Computed values

crystal & space group & functional & remark & energy of mixing from Ba3GeO and Ba3SiO in the I4/mcm structure [meV/atom] \\
\hline
Ba$_{6}$SiGeO$_{2}$ & I$\bar{4}$2m, #121 & SG4 & doubtful: the cell and its end members may not have kept one structure & 0.041 \\